RbKCl4 [P-1] | PET-MAD-S 1.6 (machine-learned potential) | energy of formation: -1.54 eV/atom
Rb2CoO3(110) surface [Cmce], t_film = 7.8 Å | WC (remark: not the ground state) | ionization energy: 3.07 eV
YSc3Cu4 [P4/mmm], neutral Sc vacancy defect (Vac_Sc) (site 3 of 3), 32-atom supercell | PBEsol | density of states within about 0.4 eV of the Fermi level: 0.822 states/eV per atom
SrMgZnGa2 [I-4m2], Al incorporated on the Ga sublattice (Al_Ga), 25% Al doping | r2SCAN | density of states within about 0.4 eV of the Fermi level: 0.405 states/eV per atom
ordered Ga0.2Al0.8P0.4As0.6 [I-4m2] | PBEsol (remark: doubtful) | mean electron mass: 0.32 m_e
Ta2W3C5 [P-6m2], neutral C self-interstitial (C_i), 40-atom supercell, elemental reference states | HSE06 (remark: doubtful: it includes the strain energy of another functional's geometry) | defect formation energy: -0.40 eV
Si11C [P-4m2], neutral Si vacancy defect (Vac_Si) (site 4 of 6), 48-atom supercell | AM05 | density of states within about 0.4 eV of the Fermi level: 0.132 states/eV per atom
K2CuIrH6 [P-3m1], (11-20) surface, 5.6 Å film | HSEsol | electron affinity: 1.33 eV